DFT results

crystal; space group; theory; result
KPaOS2; P4/mmm, No. 123; r²SCAN; mean electron effective mass 4.40 m_e
AgBiNiF6; P-31c, No. 163; r²SCAN+U; "electron mass (in the ab plane) 1.6 m_e; electron mass (along c) 1.7 m_e"